{"compound": "Ga2AsSb", "space_group": "P3m1", "system": "(11-20) surface, 8.3 Å film", "method": "r2SCAN meta-GGA", "electron affinity [eV]": 3.83}
{"compound": "SnGe2O6", "space_group": "C2/c", "system": "(001) surface, 10.6 Å film", "method": "LAK", "electron affinity [eV]": 5.71}